Calculated properties

compound & system & method & remark & result \\
\hline
amorphous In-Ga-Zn-O (In:Ga:Zn = 2:2:1) & O atom (bonded to 2 In and 1 Ga; 1.71 Å from the defect) at interstitial H (charge +1; as a hydroxyl; nearest metals In at 2.3 Å, Ga at 2.6 Å, In at 2.6 Å, In at 2.7 Å and Ga at 2.9 Å) & HSE06 on r2SCAN geometries & such values missed their lab check; a learned potential made the glass; the sign means little, as η is near 1 & C_Q(¹⁷O) 4.78 MHz \\
Al3Sc(111) slab with one Sb atom substituted at the Al site 2.5 Å below its Al/Sc-terminated surface & - & rev-vdW-DF2 & - & z(Sb) − z(top atoms of clean surface) -2.46 angstrom; Sb displacement from the ideal lattice site 0.05 angstrom; Sb–Sc nearest-neighbour distance 2.83 angstrom; Sb–Al nearest-neighbour distance 2.94 angstrom; q_Bader(Sb) -1.30 e; maximum atomic displacement d_max in the host 0.22 angstrom \\